Calculated properties

NbTaO5 (P21/m), (010) face, d_slab = 9.6 Å; PBE; conduction band minimum below the vacuum level: 4.00 eV
ordered Sn0.5Ge0.5O2 (P21/c), (010) face, d_slab = 4.7 Å; PBE; conduction band minimum below the vacuum level: 6.18 eV
PtSnS2Se2 (C2/m), two-dimensional structure, number of layers: 2; r²SCAN+rVV10+SOC; conduction band minimum below the vacuum level: 4.92 eV
hexagonal Y2O2S, (11-20) face, d_slab = 3.8 Å; PBE; conduction band minimum below the vacuum level: 2.30 eV